{"compound": "Mg2Zn2S3Se", "space_group": "P3m1", "method": "GGA-PBEsol", "stiffness matrix element C33 [GPa]": 112.0, "stiffness matrix element C44 [GPa]": 17.81, "Poisson's ratio (Hill)": 0.343, "longitudinal sound velocity v_l (polycrystalline) [km/s]": 5.225, "aggregate shear-wave velocity V_S [km/s]": 2.552, "Debye temperature derived from elastic moduli [K]": 306.2}
{"compound": "zeta′-Au5Sn", "system": "-0.8% biaxial strain in the (10-10) plane", "method": "MACE-MPA-0 (machine-learned potential)", "energy relative to the unstrained structure [meV per atom]": 0.407, "average in-plane stress (σ_xx + σ_yy)/2 (tensile > 0) [GPa]": -0.391}
{"compound": "Li2MnF5", "space_group": "C2/c, #15", "system": "+2% uniaxial strain along [010]", "method": "TPSS", "remark": "not the ground state", "magnetic moment per atom [μB per atom]": 0.50}
{"compound": "ordered Ta0.5Nb0.5N", "space_group": "P-6m2, #187", "system": "at 6 GPa", "method": "MS2", "calculated band gap E_g [eV]": 0.00}